Simulation summary

Q: What does SCAN give for Ge2Se3 (R-3m) (remark: doubtful: it includes the strain energy of another functional's geometry)?
A: The formation energy is -0.17 eV per atom.

Task: estimate the r2SCAN+SOC result for AlGeSb (P-3m1).
Answer: formation energy -0.03 eV per atom

Q: What does r2SCAN meta-GGA give for Hg3STe2 (Cmc21)?
A: The formation energy is -0.19 eV per atom.

Q: What does rVV10 give for Sn2Pt2S6TeSe (Cm) (remark: doubtful: it relaxed to a cell whose proportions differ from the given one's by over 8%)?
A: The formation energy is -0.43 eV per atom.

Task: estimate the DFT (PBEsol) result for Rh3Ge2 (P-3m1).
Answer: formation energy -0.51 eV per atom

Task: estimate the PET-OMat-S (machine-learned potential) result for Zr3RhAl3Sn2 (P-62m).
Answer: formation energy -0.57 eV per atom

Task: estimate the r2SCAN meta-GGA result for Tl3BiSe4 (I4/mmm).
Answer: formation energy -0.37 eV per atom

Task: estimate the MACE-MPA-0 (machine-learned potential) result for CuSbS (Pmn21).
Answer: formation energy -0.11 eV per atom

Q: What does r2SCAN meta-GGA give for Ge5S4Te (C2/m)?
A: The formation energy is -0.10 eV per atom.

Q: What does HSE06 hybrid DFT give for Al5P3NSb (R3m) (remark: doubtful: it includes the strain energy of another functional's geometry)?
A: The formation energy is -0.48 eV per atom.

Q: What does MS0 give for CaNiSi3 (I4mm) (remark: doubtful: it includes the strain energy of another functional's geometry)?
A: The formation energy is -0.30 eV per atom.

Task: estimate the PBEsol+D3(BJ) result for Na2LiInBr2Cl4 (P1) (remark: doubtful: it includes the strain energy of another functional's geometry).
Answer: formation energy -1.62 eV per atom

Task: estimate the MACE-MPA-0 (machine-learned potential) result for MoGeC2 (P3m1).
Answer: formation energy 0.41 eV per atom

Q: What does r2SCAN+SOC give for PdGa2 (Fm-3m)?
A: The formation energy is -0.44 eV per atom.

Task: estimate the r2SCAN+SOC result for Ga2Al3N3P2 (R3m).
Answer: formation energy -0.69 eV per atom

Task: estimate the MS-B86bl result for Rb3Cr3Se2S4 (P1) (remark: doubtful: it includes the strain energy of another functional's geometry).
Answer: formation energy -0.90 eV per atom

Task: estimate the PET-OMat-S (machine-learned potential) result for CaPt3ZnAl (P2/m).
Answer: formation energy -0.82 eV per atom

Q: What does HSE06 hybrid DFT give for Li3BiS4 (I-42m)?
A: The formation energy is -0.81 eV per atom.

Task: estimate the DFT (PBEsol) result for VTa3CN3 (P3m1).
Answer: formation energy -1.05 eV per atom

Task: estimate the BLYP result for MgYIr2Ga2 (P-3m1) (remark: doubtful: it includes the strain energy of another functional's geometry).
Answer: formation energy -0.66 eV per atom

Q: What does DFT (PBEsol) give for LaPdGa6 (P4/mmm)?
A: The formation energy is -0.56 eV per atom.

Q: What does DFT-LDA give for MgY3GaSi (I4/mmm) (remark: doubtful: it includes the strain energy of another functional's geometry)?
A: The formation energy is -0.43 eV per atom.

Q: What does r2SCAN+D3(BJ) give for Ba3SrNb2O9 (P-3m1)?
A: The formation energy is -3.22 eV per atom.

Task: estimate the LAK result for CdZn3Se3Te (Cm) (remark: doubtful: it includes the strain energy of another functional's geometry).
Answer: formation energy -0.75 eV per atom

Task: estimate the HSE06 hybrid DFT result for MgZnSeTe (Cc).
Answer: formation energy -0.97 eV per atom

Task: estimate the DFT (PBEsol) result for MgHg4Se2Te3 (R3m).
Answer: formation energy -0.29 eV per atom

Q: What does PET-MAD-S 1.6 (machine-learned potential) give for Ga3Al2N2P3 (I-4m2)?
A: The formation energy is -0.56 eV per atom.

Q: What does r2SCAN+SOC give for Ca2La2Al3GaSi4 (Cm) (remark: doubtful: it includes the strain energy of another functional's geometry)?
A: The formation energy is -0.58 eV per atom.

Q: What does WC give for LuGaO3 (R-3c)?
A: The formation energy is -2.66 eV per atom.

Task: estimate the optB88-vdW result for Al3P2As (Imm2).
Answer: formation energy -0.69 eV per atom

Task: estimate the DFT (PBEsol) result for Ag2InGaTe4 (I-42m).
Answer: formation energy -0.21 eV per atom

Task: estimate the PET-MAD-S 1.6 (machine-learned potential) result for Ga4Al2SbAs5 (C2).
Answer: formation energy 0.02 eV per atom